Computed values

At the a mean-field microkinetic model on r2SCAN+rVV10//rev-vdW-DF2 (worse than guessing on published processes) level, thermal ALD cycle MoOCl3/purge/O2/purge/CH3OH/purge for Mo growth on Mo(110) (doses: 10 Pa for 2 s then 100 Pa for 10 s then 100 Pa for 10 s, with 5 s purges) (remark: this model missed its lab check; saturation is unsure, as dense layers rebuild the surface; no growth of Mo, with solid MoO2 favoured; that may be false, as this functional puts deposition too far uphill) shows a net Mo atom uptake per ALD cycle at 100 °C of 0.00 atoms/nm², a net Mo atom uptake per ALD cycle at 200 °C of 0.00 atoms/nm², a net Mo atom uptake per ALD cycle at 300 °C of 0.00 atoms/nm² and a net Mo atom uptake per ALD cycle at 400 °C of 0.00 atoms/nm².